Calculated properties

| Formula | Symmetry | Functional | Bulk modulus B [GPa] |
|---|---|---|---|
| BiCa₃O₆ | R3̄ | r2SCAN | 96 |
| CaH₄Rb₂ | I4/mmm | r2SCAN | 19 |